Simulation summary

rhombohedral ordered InP₀.₅Sb₀.₅ (R3̄m, #166), +2% biaxial strain in the (0001) plane by PBEsol => density of states within about 0.2 eV of the Fermi level 0.499 states/eV per atom, mean Fermi velocity 7.757 10⁵ m/s, energy relative to the unstrained cell 4.656 meV/atom, mean in-plane stress, positive in tension 1.750 GPa
tetragonal ordered Mg₀.₅Hg₀.₅S (P4̄m2, #115) by PBEsol (remark: without LO-TO splitting) => top optical phonon 347 cm-1